compound & space group & theory & E$_f$ [eV atom⁻¹] \\
\hline
RbNa$_2$Nb$_3$O$_9$ & Pmc2$_1$ & r2SCAN+rVV10 & -2.76 \\